| Crystal | Space group | Theory | Result | measured |
|---|---|---|---|---|
| NaCaLuF<sub>6</sub> | Imm2 | DFT-r2SCAN | crystal density 5.02 g/cm3; formation energy with respect to competing phases 23 meV per atom; cohesive energy (E<sub>coh</sub>) 5.45 eV atom⁻¹ | - |
| Zr<sub>7</sub>Pt<sub>10</sub> | Cmce | MS2 | crystal density 14.23 g/cm3; density of states at the Fermi level 0.57 per eV per atom | - |
| Bi<sub>2</sub>Sb<sub>2</sub>S<sub>3</sub> | R-3m | vdW-DF3-opt2 | crystal density 6.57 g/cm3; formation energy with respect to competing phases 22 meV per atom; density of states at the Fermi level 0.03 per eV per atom | - |
| BaAg<sub>2</sub>GeS<sub>4</sub> | I-42m | r2SCAN+rVV10 | crystal density 4.95 g/cm3; formation energy with respect to competing phases -31 meV per atom; cohesive energy (E<sub>coh</sub>) 4.04 eV atom⁻¹ | density 4.93 g/cm³ (tetragonal, calculated from X-ray cell) |
| Sc<sub>4</sub>SeS<sub>3</sub> | Cmmm | DFT (LDA) | crystal density 4.28 g/cm3; formation energy with respect to competing phases 41 meV per atom; density of states at the Fermi level 0.45 per eV per atom | - |
| Zr<sub>8</sub>N<sub>5</sub> | P-4m2 | DFT-r2SCAN | crystal density 6.82 g/cm3; formation energy with respect to competing phases 31 meV per atom; cohesive energy (E<sub>coh</sub>) 6.86 eV atom⁻¹; density of states at the Fermi level 0.43 per eV per atom | - |
| Gd<sub>3</sub>Zn<sub>11</sub> | Immm | DFT-r2SCAN | crystal density 7.98 g/cm3; formation energy with respect to competing phases -1 meV per atom; cohesive energy (E<sub>coh</sub>) 2.37 eV atom⁻¹; density of states at the Fermi level 0.44 per eV per atom | - |
| Sc<sub>8</sub>Sb<sub>4</sub>Te<sub>3</sub> | C2/m | DFT-r2SCAN | crystal density 5.15 g/cm3; formation energy with respect to competing phases 142 meV per atom; cohesive energy (E<sub>coh</sub>) 4.32 eV atom⁻¹; density of states at the Fermi level 0.57 per eV per atom | - |